| Crystal | System | Functional | Remark | d(vacancy–nearest Zr) after relaxation [Å] | d(vacancy–nearest O) after relaxation [Å] | d(vacancy–nearest Hf) after relaxation [Å] | Optimised nearest-neighbour separation of the displaced oxygen from titanium [Å] |
|---|---|---|---|---|---|---|---|
| orthorhombic (Pca2_1) Hf0.5Zr0.5O2(001) ferroelectric capacitor with Ti(0001) electrodes at zero bias | 8 cation planes thick, ordered alloy, hcp Ti strained to fit the film, abrupt single-domain model, polarization counted from cubic fluorite, polarized from bottom to top, with one O moved from the film's outermost layer into the electrode at the bottom interface, one per 79 Å², neutral cell | r²SCAN+rVV10 | not checked against measurements; the film became distorted at an interface | 2.00 | 2.41 | 2.21 | 2.06 |